crystal & space group & case & functional & remark & result \\
\hline
(11$\bar{2}$0) CuZnAs surface & P6$_3$mc & film 4.1 angstroms in thickness & r2SCAN+SOC & doubtful: it includes the strain energy of another functional's geometry & specific surface energy 0.49 J/m2 \\
MoRh2 & Pnma & Pt substituting for Rh (site 1 of 2), 1 in 16 & HSE06 hybrid DFT & - & density of states within about 0.4 eV of the Fermi energy 0.506 states/eV per atom \\
Mo$_2$C (dimolybdenum carbide) & - & (11$\bar{2}$0)-oriented film, ca. 10 Å thick & DFT (PBEsol) & - & calculated bandgap 0.00 eV \\
UReB$_3$ & P6$_3$/mmc & - & SCAN+rVV10 & - & density of states within about 0.4 eV of the Fermi energy 0.697 states/eV per atom \\
Ba2AuGa3Ge4 & P-4m2 & neutral Au-on-Ga antisite (5-fold site), 40-atom cell & r2SCAN meta-GGA & - & average outward displacement of the defect's nearest neighbors 0.002 angstrom; largest displacement magnitude among host-lattice atoms 0.058 angstrom \\
SrPdAs & P6$_3$/mmc & substitutional Co on the Pd site, 1 of 8 replaced & optB88-vdW & - & DOS spin polarization near E$_F$ -15.83 %; net spin magnetisation per cell 2.554 Bohr magnetons; highest spin moment of any atom 1.516 Bohr magnetons \\
CaZn & Pm-3m & (101) surface, 10.2 Å film & DFT-LDA & - & calculated bandgap 0.00 eV \\
(0 1 0) WSb$_2$S surface & C2/m & film 6.4 angstroms in thickness & DFT (PBEsol) & - & WF 4.25 eV \\
(1 1 0) Ta$_3$NbC surface & C2/m & film 6.3 angstroms in thickness & r2SCAN meta-GGA & - & mean nearest-neighbour distance 2.304 angstrom; film thickness measured between the outermost atomic centers 5.255 angstrom; minimum nearest-neighbour distance 2.022 angstrom \\
ordered Ge$_{0.125}$Si$_{0.875}$ & P$\bar{4}$m2 & substitutional Sn on the Ge site, 1 of 4 replaced & optB88-vdW & doubtful: it includes the strain energy of another functional's geometry & substitution energy E$_{sub}$ 0.60 eV \\
(11$\bar{2}$0) BaSbAs surface & P3m1 & film 9.6 angstroms in thickness & MVS & - & density of states within about 0.2 eV of the Fermi energy 0.404 states/eV per atom \\
In$_4$Bi & C2/m & - & rMS-RPBEl & doubtful: it includes the strain energy of another functional's geometry & formation energy 0.02 eV per atom \\
Sr$_6$AgCu & P$\bar{3}$1c & - & HSEsol & - & density of states within about 0.4 eV of the Fermi energy 0.767 states/eV per atom \\
CoRuP2 & P21/m & neutral P-on-Ru antisite, 32-atom cell & r2SCAN meta-GGA & - & density of states within about 0.4 eV of the Fermi energy 0.452 states/eV per atom \\
Y$_2$CBr$_2$ & R$\bar{3}$m & - & r2SCAN+D3(BJ)-ATM & - & volume per atom 23.8 Å3/atom \\
(0 1 0) ordered Hg$_{0.5}$Zn$_{0.5}$S$_{0.75}$Se$_{0.25}$ surface & Cm & film 4.0 angstroms in thickness & DFT (PBEsol) & - & ionization potential 5.90 eV \\
Cu2InAlTe4 & I-42m & - & HSE06 hybrid DFT & - & volume per atom 29.0 Å3/atom \\
Sr$_3$B$_2$O$_6$ & R$\bar{3}$c & substitutional Ga on the B site, 1 of 8 replaced & PET-OMat-S (machine-learned potential) & - & substitution energy E$_{sub}$ 3.26 eV \\
Y$_2$TiIrSi$_2$ & P$\bar{4}$m2 & - & DFT (PBEsol) & - & magnetic moment per atom 0.12 Bohr magnetons per atom \\
CuBiSeTe & R$\bar{3}$m & two-dimensional structure, N = 2 layers & r2SCAN+rVV10 & - & conduction band minimum below the vacuum level 4.61 eV \\
ordered AgIn$_{0.5}$Ga$_{0.5}$Se$_{0.5}$Te$_{1.5}$ & P1 & - & MS0 & - & volume per atom 30.4 Å3/atom \\
Fe$_2$CoNi$_4$ & I4/mmm & - & DFT (PBEsol) & - & density of states within about 0.4 eV of the Fermi energy 1.342 states/eV per atom; DOS spin polarization near E$_F$ -37.10 %; highest spin moment of any atom 2.445 Bohr magnetons \\
SrAgVTe$_3$ & P2$_1$/m & neutral vanadium antisite on the Te site (next to 1 Ag and 2 V), vs. pure elements, 24 atoms/cell & r2SCAN+D3(BJ) & doubtful: it includes the strain energy of another functional's geometry & formation energy E$_f$ 2.85 eV \\
ordered MoS$_{0.5}$Te$_{0.25}$Se$_{1.25}$ & Pm & - & DFT-LDA & doubtful & CBM effective mass 0.63 m_0 \\